formula  system  theory  remark  reaction energy (from the separated reactants to the separated products) [eV]
methylated amorphous SiO2 with 2.8 Si-CH3/nm² and 1.4 OH/nm² (model of SiOCH)  reaction Ru(tmm)(CO)3 → Ru(tmm)(CO)2* + CO (Ru(tmm)(CO)3 = tricarbonyl(trimethylenemethane)ruthenium) at a full inhibitor layer of (tert-butyl)(dimethylamino)dimethylsilane (bound by SiMe2(tBu)(NMe2) + H* → SiC6H15* + C2H7N; 0.7 per nm²), surface cell area 1.45 nm²  HSE06-D3(BJ)//r2SCAN+rVV10  not checked against measurements; one patch of a glass that a learned potential made; the slab may have a lower form  1.25